DFT results

Calculations on Ag2CuRuO4 [P2/m] with r2SCAN+U yield a V/N of 12.7 Å³/atom.